Simulation summary

| Compound | Symmetry | Case | Functional | Result |
|---|---|---|---|---|
| LaAuZn2Ge | Fmm2 | - | GAM | density of states within about 0.4 eV of the Fermi level 0.449 states/eV per atom |
| Ge-IV | - | - | DFT-PBEsol | density of states within about 0.4 eV of the Fermi level 0.249 states/eV per atom; highest zone-centre vibration of the computed cell 250.7 cm⁻¹ |
| Ni5AuSn6 | No. 148 | at 4 gigapascals | DFT (LDA) | density of states within about 0.4 eV of the Fermi level 0.451 states/eV per atom |
| ordered Hf0.5Ti2.5MoGa2 | No. 12 | - | DFT (r2SCAN) | density of states within about 0.4 eV of the Fermi level 0.523 states/eV per atom; highest zone-centre vibration of the computed cell 306.2 cm⁻¹; energy of mixing from Ti3MoGa2 and Hf3MoGa2 in the Cmmm structure 31.90 meV/atom |
| SrNi2Zn2 | No. 69 | - | AM05 | density of states within about 0.4 eV of the Fermi level 0.510 states/eV per atom |
| AgPdSn | No. 38 | - | hybrid DFT (HSE06) | density of states within about 0.4 eV of the Fermi level 0.271 states/eV per atom |
| AlGaPN | No. 119 | - | optB88-vdW | density of states within about 0.4 eV of the Fermi level 0.345 states/eV per atom |
| V3Ag2 | Fmmm | - | DFT-PBEsol | density of states within about 0.4 eV of the Fermi level 0.815 states/eV per atom |